Calculated properties

[the study of adsorption in HSE06 (starting from r²SCAN's structures)] Pd4La3P4 (1 0 7) surface (space group Immm): adsorption energy of H by HSE06 = -0.96 eV, adsorption energy of S by HSE06 = -2.328 eV, adsorption energy of H less that of S by HSE06 = 1.37 eV
[the study of adsorption in HSE06 (starting from r²SCAN's structures)] ZrRhCu2 (space group Pmmn), (010) surface: adsorption energy of H by HSE06 = -0.744 eV
[the study of adsorption in HSE06 (starting from r²SCAN's structures)] BiRh2Li (1 1 0) surface (space group Fm-3m): adsorption energy of H by HSE06 = -0.99 eV, adsorption energy of CO by HSE06 = -2.336 eV, adsorption energy of H less that of CO by HSE06 = 1.35 eV
[the study of adsorption in HSE06 (starting from r²SCAN's structures)] chalcopyrite magnesium silicon arsenide (1 1 0) surface: adsorption energy of H by HSE06 = 0.01 eV
[the study of adsorption in HSE06 (starting from r²SCAN's structures)] L12 TiZn3 (space group Pm-3m), (111) surface: adsorption energy of H by HSE06 = -0.37 eV
[the study of adsorption in HSE06 (starting from r²SCAN's structures)] Mo3B (0 2 1) surface (space group Cmcm): adsorption energy of H by HSE06 = -1.237 eV
[the study of adsorption in HSE06 (starting from r²SCAN's structures)] BiRhDy (11-21) surface (space group P-62m): adsorption energy of H by HSE06 = -0.63 eV
[the study of adsorption in HSE06 (starting from r²SCAN's structures)] Nb3GaSi (space group Pmc21), (121) surface (remark: on one of two sides that nearly tie): adsorption energy of H by HSE06 = -1.392 eV